Computed values

- Eu2 Na1 Te3 in No. 15: DFT-HSE06 calculated band gap 0.00 eV
- Eu1 N4 Si2 Sr1 in No. 82: DFT-r2SCAN field gradient Vzz (Sr) 7.39 ×10²¹ V/m², field gradient's asymmetry (Sr) 0.00, quadrupole coupling size (Sr) 54.5 MHz, highest NQR line (Sr) 9.08 MHz, field gradient Vzz (Eu) 15.8 ×10²¹ V/m², field gradient's asymmetry (Eu) 0.00